DFT results

[SevenNet-l3i5 (machine-learned potential)] Ta4Hf3NbC4 in P1: S-wave velocity of the polycrystalline material = 2.506 km s⁻¹, Debye temperature (elastic) = 339.6 K
[PET-OMat-S (machine-learned potential)] Pd4In3GaSn4 in P-43m: S-wave velocity of the polycrystalline material = 1.395 km s⁻¹, Debye temperature (elastic) = 166.6 K
[r²SCAN] rubidium chloride in R3m: S-wave velocity of the polycrystalline material = 1.659 km s⁻¹, Debye temperature (elastic) = 167.0 K [measured: RbCl (NaCl structure, Fm-3m): Debye temperature = 161.5 K (from elastic constants); RbCl (rock salt, Fm-3m): transverse speed of sound = 1.653 km/s (300 K, Hill average of single-crystal elastic constants, ultrasonic pulse)]
[GGA-PBEsol] TiNbAlC in P6_3mc: S-wave velocity of the polycrystalline material = 4.752 km s⁻¹, Debye temperature (elastic) = 650.0 K
[GGA-PBEsol] Mg2RuInGa2 in C2/m: S-wave velocity of the polycrystalline material = 2.799 km s⁻¹, Debye temperature (elastic) = 355.4 K
[GGA-PBEsol] Mn2Hg2SeTe3 in P3m1 (remark: not the ground state): S-wave velocity of the polycrystalline material = 1.317 km s⁻¹, Debye temperature (elastic) = 141.0 K
[r²SCAN] Mg2PtAg in Pmmm: S-wave velocity of the polycrystalline material = 1.778 km s⁻¹, Debye temperature (elastic) = 233.1 K
[GGA-PBEsol] Pt6ZnGa in Cmmm: S-wave velocity of the polycrystalline material = 1.395 km s⁻¹, Debye temperature (elastic) = 192.5 K
[MACE-MPA-0 (machine-learned potential)] TiNbSi4 in P-1: S-wave velocity of the polycrystalline material = 4.344 km s⁻¹, Debye temperature (elastic) = 588.0 K
[GGA-PBEsol] SrCa2MgO4 in Cmmm: S-wave velocity of the polycrystalline material = 4.172 km s⁻¹, Debye temperature (elastic) = 582.4 K
[MACE-MPA-0+D3(BJ) (machine-learned potential)] Ca6Se4S in C2: S-wave velocity of the polycrystalline material = 3.015 km s⁻¹, Debye temperature (elastic) = 333.3 K
[GGA-PBEsol] Li2TiO3 in Imm2: S-wave velocity of the polycrystalline material = 4.929 km s⁻¹, Debye temperature (elastic) = 792.0 K
[GGA-PBEsol] Ga3PAsSb in Imm2: S-wave velocity of the polycrystalline material = 2.802 km s⁻¹, Debye temperature (elastic) = 322.9 K
[PET-OMAD-S (machine-learned potential)] Cu2HgIn2SeS4 in Cm: S-wave velocity of the polycrystalline material = 1.900 km s⁻¹, Debye temperature (elastic) = 226.4 K
[GGA-PBEsol] In3GaAl2P6 in P-4m2: S-wave velocity of the polycrystalline material = 3.119 km s⁻¹, Debye temperature (elastic) = 365.4 K
[GGA-PBEsol] Zr4AlB7 in P-6m2: S-wave velocity of the polycrystalline material = 5.759 km s⁻¹, Debye temperature (elastic) = 847.4 K
[GGA-PBEsol] CsI in Fm-3m: S-wave velocity of the polycrystalline material = 1.071 km s⁻¹, Debye temperature (elastic) = 93.23 K [measured: CsI (CsCl type, Pm-3m): transverse speed of sound = 1.276 km/s (286 K, Hill average from single-crystal constants, ultrasonic pulse); CsI (Pm-3m): Debye temperature = 101 K (calorimetric, approximate high-temperature limit)]
[GGA-PBEsol] CsGaH2 in Cmcm: S-wave velocity of the polycrystalline material = 1.355 km s⁻¹, Debye temperature (elastic) = 162.9 K
[MACE-MPA-0 (machine-learned potential)] Ba2Sr2Ti2Se5S3 in P1: S-wave velocity of the polycrystalline material = 1.786 km s⁻¹, Debye temperature (elastic) = 189.3 K
[GGA-PBEsol] TiIr in Cmcm: S-wave velocity of the polycrystalline material = 2.525 km s⁻¹, Debye temperature (elastic) = 345.6 K
[GGA-PBEsol] NbMo5W2 in P-4m2: S-wave velocity of the polycrystalline material = 2.890 km s⁻¹, Debye temperature (elastic) = 383.7 K
[HSE] Sc4IrAu in P4/mmm: S-wave velocity of the polycrystalline material = 2.271 km s⁻¹, Debye temperature (elastic) = 275.4 K
[PET-OMat-S (machine-learned potential)] Ti2Ta3VC4 in C2: S-wave velocity of the polycrystalline material = 3.390 km s⁻¹, Debye temperature (elastic) = 484.8 K
[GGA-PBEsol] La2AlSn in Amm2: S-wave velocity of the polycrystalline material = 2.093 km s⁻¹, Debye temperature (elastic) = 224.5 K
[MACE-MPA-0 (machine-learned potential)] Ta4W4CuRu in Cmmm: S-wave velocity of the polycrystalline material = 2.369 km s⁻¹, Debye temperature (elastic) = 312.3 K
[GGA-PBEsol] LiAg2In3O6 in C2/m: S-wave velocity of the polycrystalline material = 2.118 km s⁻¹, Debye temperature (elastic) = 292.9 K
[MACE-MPA-0 (machine-learned potential)] Cs2Cu2Cl2IBr in Amm2: S-wave velocity of the polycrystalline material = 1.298 km s⁻¹, Debye temperature (elastic) = 133.8 K
[GGA-PBEsol] Ba2Sb2S5 in P21/c: S-wave velocity of the polycrystalline material = 1.892 km s⁻¹, Debye temperature (elastic) = 207.8 K
[HSE] Ta6NiPt in Pm-3: S-wave velocity of the polycrystalline material = 2.573 km s⁻¹, Debye temperature (elastic) = 334.2 K
[GGA-PBEsol] La2Y4SnSiC2 in I4/mmm: S-wave velocity of the polycrystalline material = 3.132 km s⁻¹, Debye temperature (elastic) = 359.1 K
[GGA-PBEsol] SnSiS2Se2 in C2: S-wave velocity of the polycrystalline material = 1.701 km s⁻¹, Debye temperature (elastic) = 188.7 K
[GGA-PBEsol] AuGaS2 in Cc: S-wave velocity of the polycrystalline material = 1.635 km s⁻¹, Debye temperature (elastic) = 196.7 K